Computed values

formula & symmetry & experiment & method & result \\
\hline
CuCo4GaSe6 & C222 & - & r2SCAN & density ρ 5.47 g cm⁻³; ΔE vs. competing phases 5 meV/atom; E$_{coh}$ per atom 3.80 eV/atom \\
cubic Mn$_2$P (dimanganese phosphide) & F-43m, #216 & Mn2P (P-62m): density = 6.333 g/cm³ (X-ray) & r2SCAN & density ρ 5.48 g cm⁻³; ΔE vs. competing phases 205 meV/atom; E$_{coh}$ per atom 3.63 eV/atom; N(E$_F$) 0.36 per eV per atom \\